DFT results

crystal; case; method; R(Ge-Si) in the transition-state geometry, new bond [Å]; R(H-Si) in the transition-state geometry, new bond [Å]; R(Ge-H) in the transition-state geometry, bond broken [Å]; minimum possible magnitude of the imaginary frequency at the saddle point [cm^-1]
otherwise Cl-covered Si(001)-2×1; reaction GeH4(g) → GeH3* + H* (dissociative adsorption) at the two atoms of one dimer (bare Si and bare Si), 2.36 nm² cell; r²SCAN+rVV10; 3.02; 1.57; 1.87; 212